Formula  Space group  Case  Method  Remark  Result
subsurface B interstitial at the Mo(321) stepped surface  -  1.8 B atoms/nm², most stable site 2.15 to 4.3 Å deep  rev-vdW-DF2  -  vertical position of B above the clean surface's outermost atoms -5.18 Å; shortest B–Mo distance 1.99 Å; B Bader charge -0.90 e
wurtzite-structure GaN with 16.7% of its cation sites occupied by Sc  -  (0001) film at +3% biaxial strain, one quasi-random Ga40Sc8N48 cell  GGA-PBEsol  not checked against measurements  static dielectric constant in the c-plane, strain-clamped 11.64; ε∥(0) for E ∥ c at fixed strain 13.76
indium gallium oxide (amorphous, 3 In per 1 Ga)  -  O atom (bonded to 1 In and 2 Ga; 2.74 Å from the defect) at an O vacancy (charge +2; the missing O was bonded to 2 In and 1 Ga; nearest metals In at 2.4 Å, In at 2.5 Å, Ga at 3.0 Å, In at 3.2 Å and Ga at 3.4 Å)  r²SCAN  such values missed their lab check; a learned potential made the glass  electric quadrupole coupling constant C_Q of the O-17 nucleus 5.07 MHz; EFG tensor asymmetry 0.36
amorphous phase of In-Ga-Zn-O with 5:1:3 cation stoichiometry  -  O atom (neighbours Zn at 2.02 Å (which has 5 O), In at 2.15 Å (6 O), In at 2.22 Å (6 O), In at 2.22 Å (6 O); 2.43 Å from the defect) at interstitial H (charge 0; as H on metal; nearest metals Zn at 1.7 Å, In at 2.7 Å, In at 2.9 Å, Zn at 2.9 Å and In at 3.5 Å)  HSE06 on r2SCAN geometries  a learned potential made the glass; the structure isn't a minimum in HSE06; this form is never the stable one in HSE06  local s spin magnetization inside the PAW sphere 0.006 electrons; spin-up minus spin-down p occupancy of the atom's PAW sphere 0.098 electrons
HCl on W(110) bearing a (2×1) half layer of O at threefold sites  -  coverage 0.88 per nm², intact  r2SCAN+rVV10  at best metastable, as a reacted form is lower in r2SCAN+rVV10  shortest adsorbate–surface Cl–W distance 3.22 Å; shortest hydrogen bond donated by the adsorbate's Cl-H group, H···O distance 1.92 Å; largest Δd(Cl-H) on adsorption 0.022 Å
substitutional nitrogen impurity (N_O) in amorphous InGaZnO4  -  at an O site originally bonded to Ga at 1.93 Å, Zn at 1.95 Å, Ga at 1.97 Å, Fermi level at the conduction band minimum, against ½N2 and ½O2  r²SCAN  a learned potential made the glass; not checked against measurements, and a related check on crystals missed; one site in one model; includes a lasting rearrangement of the glass  charged-state formation energy (q = +1) 5.24 eV
hydroxylated monoclinic HfO2(001), with 7.6 bridging OH per nm²  -  C atom (in C5H7O2; bonded to H and 2 C) of reacted acetylacetone (enol) (split into C5H7O2 (on Hf) and H (on O)), coverage 0.95 per nm²  PBEsol ΔSCF on r2SCAN+rVV10 geometries  its lab check passed, but had no case like this; other products may be lower  C 1s binding energy (referenced to the vacuum level of the adsorbate-free surface, calibrated to one measured line) 289.13 eV
hexagonal molybdenum phosphide  #187  freestanding (0001) thin film (t = 0.8 nm), 5 atomic layers, both faces Mo-terminated, with 5.5 Cl atoms/nm² adsorbed in an ordered layer on the top face, 300 K, current along [11-20]  r²SCAN  not checked against measurements; the adsorbed atoms are so close that they probably repel and overlap  Sharvin conductance per width GSh/W at a Fermi-level offset of -0.2 eV 8.14 G₀/nm; Sharvin conductance per width GSh/W at a Fermi-level offset of -0.1 eV 7.59 G₀/nm; Sharvin conductance per width GSh/W at a Fermi-level offset of +0.1 eV 4.74 G₀/nm; Sharvin conductance per width GSh/W at a Fermi-level offset of +0.2 eV 4.57 G₀/nm